First-principles data

compound	symmetry	functional	r2SCAN Rashba fraction of the CBM spin texture [%]	r2SCAN VBM valley splitting [meV]
BiTa$_{2}$O$_{6}$F	Imma	r2SCAN with spin-orbit coupling	0.00	0.000